Formula, Case, Method, Remark, Result
amorphous In-Ga-Zn oxide (In:Ga:Zn = 3:1:1), "In atom (bonded to 5 O; 3.51 Å from the defect) at interstitial H (charge +1; as a hydroxyl; nearest metals In at 2.4 Å, In at 2.8 Å, Zn at 2.8 Å, In at 2.8 Å and In at 2.9 Å)", HSE06 on r²SCAN geometries, "such values missed their lab check, which had only other elements; a learned potential made the glass", quadrupole coupling C_Q of ¹¹⁵In 260 MHz
a-In2O3, "In atom (bonded to 5 O; 3.51 Å from the defect) at an O vacancy holding one H (charge +1; as H on metal; the missing O was bonded to 4 In; nearest metals In at 2.0 Å, In at 2.1 Å, In at 2.4 Å, In at 2.4 Å and In at 3.7 Å)", DFT-r2SCAN, "such values missed their lab check, which had only other elements; a learned potential made the glass", quadrupole coupling C_Q of ¹¹⁵In 272 MHz; field-gradient asymmetry η 0.86